With PBEsol, we obtain for EuBaTi2O6 (europium barium titanium oxide) (P4/mmm) an energy of formation of -3.27 eV per atom.
Calculations on SnPtS4 (tin platinum sulfide) (P-3m1) with r²SCAN+rVV10 (remark: doubtful: it includes the strain energy of another functional's geometry) yield an energy of formation of -0.53 eV per atom.
Calculations on Pb2SnNb3O9 (lead tin niobium oxide) (P4/mmm) with PBE (remark: doubtful: it includes the strain energy of another functional's geometry) yield an energy of formation of -2.09 eV per atom.
Calculations on Ca3AsTaO7 (I4mm) with PBE+D3(BJ) yield an energy of formation of -2.57 eV per atom.
Calculations on ordered Hf0.75Ti0.25N (Pm-3m) with PBEsol yield an energy of formation of -1.87 eV per atom.
Calculations on La2Sc2PbSi (lanthanum scandium lead silicide) (I4mm) with PBE (remark: doubtful: it includes the strain energy of another functional's geometry) yield an energy of formation of -0.54 eV per atom.
With r²SCAN, we obtain for Sr2HfSnO6 (strontium hafnium tin oxide) (I4/m) (remark: doubtful: it includes the strain energy of another functional's geometry) an energy of formation of -3.07 eV per atom.
Calculations on intermetallic MnFePd3Ni3 (P-4m2) with vdW-DF2 yield an energy of formation of -0.11 eV per atom.
Calculations on NaBiZr2O6 (sodium bismuth zirconium oxide) (R3) with MACE-MPA-0 (machine-learned potential) yield an energy of formation of -2.72 eV per atom.
With r²SCAN, we obtain for HfWSi4 (hafnium tungsten silicide) (Amm2) an energy of formation of -0.16 eV per atom.
Calculations on Dy2EuGe4 (dysprosium europium germanide) (Cmcm) with PBE+U yield an energy of formation of -0.65 eV per atom.
Calculations on YSc2Al2P5 (yttrium scandium aluminum phosphide) (R3m) with PBE yield an energy of formation of -0.99 eV per atom.
Calculations on Ti2N2S (Cmc21) with PBE (remark: doubtful: it includes the strain energy of another functional's geometry) yield an energy of formation of -1.25 eV per atom.
Calculations on Y2InGaO6 (yttrium indium gallium oxide) (P-6m2) with PBE (remark: doubtful: it includes the strain energy of another functional's geometry) yield an energy of formation of -2.61 eV per atom.
With r²SCAN, we obtain for Ti2HfCN2 (P3m1) (remark: doubtful: it includes the strain energy of another functional's geometry) an energy of formation of -1.68 eV per atom.
Calculations on ordered SnSe0.5Te0.5 (Pmc21) with PBEsol yield an energy of formation of -0.33 eV per atom.